Calculated properties

Formula & Space group & Case & Method & Remark & Lattice parameter c [Å] \\
\hline
Li6CSe & P-6m2 & at 6 GPa & DFT-PBEsol & doubtful & 6.992 \\